First-principles data

4H-SiC (space group P6₃mc) in which Pb replaces 2.78% of the C atoms (1.3×10²¹ cm⁻³), uncharged dopants in a regular array, each on a hexagonal site next to 4 silicon atoms, r2SCAN lattice as before doping, 3m symmetry at the dopant, SOC ignored by TASK on r2SCAN geometries (remark: not checked against measurements; another form is close in energy, and other methods may prefer it) => calculated mean energy of the third-lowest impurity band in the gap (above the valence band edge) 1.57 eV, calculated bottom of the third-lowest impurity band in the gap (above the valence band edge) 1.17 eV, calculated top of the third-lowest impurity band in the gap (above the valence band edge) 1.89 eV, filling of the third-lowest impurity band in the gap 100 %, share on Pb of the third-lowest impurity band in the gap 33 %, share on Pb's neighbors of the third-lowest impurity band in the gap 21 %